At the PBE level, a neutral missing chromium atom (VCr) in CuCrSe2 (copper chromium diselenide) in R3m, #160 (28-atom supercell) shows a density of states within about 0.4 eV of the Fermi energy of 0.301 states/eV per atom, a spin polarization near EF of 56.02 %, a net magnetic moment of the simulation cell (spin only) of 15.66 Bohr magnetons and a largest on-site spin moment of 2.961 Bohr magnetons.
At the r2SCAN level, a copper-on-nickel substitution (CuNi) (4-fold site) in Ni3S4 (trinickel tetrasulfide) in I4_1/amd, #141 (substitution level 1/12) shows a density of states within about 0.4 eV of the Fermi energy of 0.584 states/eV per atom.